First-principles data

AgCuGa₂S₂Te₂ (space group C2) | r²SCAN | mean distance from the Ga site to its 4 nearest neighbours 2.472 Å
GaBiSe (space group P2₁/m) | r2SCAN+D3(BJ) | mean distance from the Ga site to its 4 nearest neighbours 2.553 Å
GaB3Sb2As2 (space group Cm) | r²SCAN | mean distance from the Ga site to its 4 nearest neighbours 2.469 Å
GaB₃N₄ (space group Pm) | r²SCAN | mean distance from the Ga site to its 4 nearest neighbours 1.906 Å
Li₂AcGaSe₃S (space group Cm) | r²SCAN | mean distance from the Ga site to its 4 nearest neighbours 2.370 Å
AgGaGeS₄ (space group I4̄) | HSE (remark: doubtful: two programs disagree under PBEsol) | mean distance from the Ga site to its 4 nearest neighbours 2.294 Å